According to r²SCAN, H_i near the a-La2O3/a-SiO2 interface (2.8 Å into the amorphous La2O3 from interface 1, bonded to 1 La + 1 O at charge +1, bonded to 4 La at charge -1) (remark: one site in one model; a metastable level in HSE06; the H stays a proton, with its electrons on the stack's own atoms; the same calculation in HSE06 missed its lab check) has a transition level above valence band of amorphous La2O3 (+1/0) of 3.33 eV.